Calculated properties

r2SCAN on r2SCAN+rVV10 geometries run on free-standing (001) slab of polar orthorhombic (Pca21) Hf0.5Zr0.5O2 with 6 cation layers, P ∥ c, Hf/Zr layer-ordered, 1×2 supercell, passivated by 2 OH⁻ on the +P face and 2 H⁺ on the −P face, 2 Nd_Hf + 1 V_O per 53 Å², dopants in the top cation layer of the −P face (remark: the same calculation in r2SCAN+rVV10 missed its lab check; the doped film is only metastable with the dopants in the middle; includes a rearrangement of a face with the dopants in the middle) finished: segregation energy from the film center, negative if favorable = -0.584 eV per Nd